When F on O's site next to Hf on Al's site in alpha-Al2O3 [R-3c] (charge -1, spin 1/2, about C1 symmetry, nucleus: O with 3 Al at 1.82 to 1.99 Å and 1 Hf at 2.12 Å, 2.12 Å from the atom with the most spin) is calculated with hybrid DFT (HSE06), the local p-channel spin population (PAW-sphere projection) is 0.020 electrons.